Computed values

r²SCAN+rVV10 run on Ti5Ru6Al intermetallic (Immm) finished: mean atomic volume = 14.1 Å³ per atom